First-principles data

We ran r²SCAN on H2 Mo1 Ta2 (I-4m2, tetragonal) and found that its density is 13.37 g/cc, its energy above the convex hull of competing phases is 66 meV/atom and its DOS(E<sub>F</sub>) is 0.27 per eV per atom.
When F10 Lu2 Zr1 (P2<sub>1</sub>, monoclinic) is calculated with r²SCAN, the density is 4.51 g/cc and the cohesive energy is 5.98 eV atom⁻¹.
When Al1 K1 O4 Ti1 (Pnn2, orthorhombic) is calculated with r²SCAN, the density is 2.64 g/cc, the energy above the convex hull of competing phases is 19 meV/atom and the cohesive energy is 5.97 eV atom⁻¹.
We ran r²SCAN on Ru7 Sb3 Ti6 (P3m1, trigonal) and found that its density is 8.62 g/cc, its energy above the convex hull of competing phases is 16 meV/atom, its cohesive energy is 5.69 eV atom⁻¹ and its DOS(E<sub>F</sub>) is 0.62 per eV per atom.
We ran r2SCAN+rVV10 on Ba2 N2 Zn1 (I4/mmm, tetragonal) and found that its density is 5.52 g/cc, its energy above the convex hull of competing phases is -68 meV/atom and its cohesive energy is 3.81 eV atom⁻¹.
When YZrGe (I4/mmm) is calculated with r²SCAN, the density is 6.09 g/cc, the cohesive energy is 5.35 eV atom⁻¹ and the DOS(E<sub>F</sub>) is 0.868 per eV per atom.
We ran r2SCAN+rVV10 on Ga1 Po1 Ti1 (P4/nmm, tetragonal) and found that its density is 8.62 g/cc, its energy above the convex hull of competing phases is 161 meV/atom, its cohesive energy is 3.83 eV atom⁻¹ and its DOS(E<sub>F</sub>) is 0.51 per eV per atom.
We ran r²SCAN on As4 Cu1 In1 Si2 (I-42m, tetragonal) and found that its density is 4.97 g/cc, its cohesive energy is 3.51 eV atom⁻¹ and its DOS(E<sub>F</sub>) is 0.019 per eV per atom.
When Bi5 Cs1 Pd4 (P-6m2, hexagonal) is calculated with r2SCAN+rVV10, the density is 9.94 g/cc, the energy above the convex hull of competing phases is 36 meV/atom, the cohesive energy is 3.45 eV atom⁻¹ and the DOS(E<sub>F</sub>) is 0.38 per eV per atom.
We ran r²SCAN on Li3CdO (R3m) and found that its density is 3.64 g/cc, its energy above the convex hull of competing phases is 190 meV/atom, its cohesive energy is 2.83 eV atom⁻¹ and its DOS(E<sub>F</sub>) is 0.17 per eV per atom.
We ran r2SCAN+rVV10 on Ba1 Bi1 K1 (P-62m, hexagonal) and found that its density is 4.82 g/cc, its energy above the convex hull of competing phases is 92 meV/atom and its cohesive energy is 2.75 eV atom⁻¹.
We ran r²SCAN on TcRh5 (P-6m2) and found that its density is 12.28 g/cc, its energy above the convex hull of competing phases is 62 meV/atom, its cohesive energy is 5.62 eV atom⁻¹ and its DOS(E<sub>F</sub>) is 1.21 per eV per atom.
We ran r2SCAN+rVV10 on Dy2CCl2 (P-3m1) and found that its density is 6.29 g/cc and its energy above the convex hull of competing phases is -15 meV/atom.
We ran r2SCAN+rVV10 on As1 Au1 Na2 (Cmcm, orthorhombic) and found that its density is 6.01 g/cc, its energy above the convex hull of competing phases is -76 meV/atom and its cohesive energy is 2.84 eV atom⁻¹.
When O2 Se1 (selenolite, P42/mbc) is measured, the density is 4.162 g/cm³. When O2 Se1 (Pmc2<sub>1</sub>, orthorhombic) is calculated with r²SCAN, the density is 4.16 g/cc and the cohesive energy is 3.43 eV atom⁻¹.
As measured, Ag2 Hg1 I4 (I-4) has a density of 6.02 g/cm³. When Ag2 Hg1 I4 (P-42m, tetragonal) is calculated with r2SCAN+rVV10, the density is 5.98 g/cc, the energy above the convex hull of competing phases is 9 meV/atom and the cohesive energy is 2.13 eV atom⁻¹.
We ran r²SCAN on Br6 Cs4 Mg1 (P4/mnc, tetragonal) and found that its density is 3.70 g/cc, its energy above the convex hull of competing phases is 35 meV/atom and its cohesive energy is 3.07 eV atom⁻¹.
Experiment gives PbSnF4 (tetragonal, P4/nmm) a density of 6.57 g/cm³ (X-ray density). We ran r2SCAN+rVV10 on PbSnF4 (R-3m) and found that its density is 6.69 g/cc, its energy above the convex hull of competing phases is 90 meV/atom and its cohesive energy is 4.12 eV atom⁻¹.
When Sn2TeSe (P21/m) is calculated with r2SCAN+rVV10, the density is 6.16 g/cc, the energy above the convex hull of competing phases is 30 meV/atom and the cohesive energy is 3.36 eV atom⁻¹.
When Au1 Pb1 Sn1 (R3m, rhombohedral) is calculated with r²SCAN, the density is 10.52 g/cc, the cohesive energy is 3.20 eV atom⁻¹ and the DOS(E<sub>F</sub>) is 0.435 per eV per atom.
We ran r²SCAN on WN2H (R3m) and found that its density is 9.03 g/cc, its cohesive energy is 5.31 eV atom⁻¹ and its DOS(E<sub>F</sub>) is 0.416 per eV per atom.
When B2 H1 Lu3 Si3 (P-62m, hexagonal) is calculated with r²SCAN, the density is 7.87 g/cc, the energy above the convex hull of competing phases is 104 meV/atom, the cohesive energy is 5.21 eV atom⁻¹ and the DOS(E<sub>F</sub>) is 0.28 per eV per atom.
When Br4 H2 Lu3 (P-3m1, trigonal) is calculated with r2SCAN+rVV10, the density is 7.30 g/cc, the energy above the convex hull of competing phases is 59 meV/atom, the cohesive energy is 4.17 eV atom⁻¹ and the DOS(E<sub>F</sub>) is 0.22 per eV per atom.
When MgZnSi2O6 (Pbcn) is calculated with r²SCAN, the density is 3.65 g/cc, the energy above the convex hull of competing phases is 11 meV/atom and the cohesive energy is 5.73 eV atom⁻¹.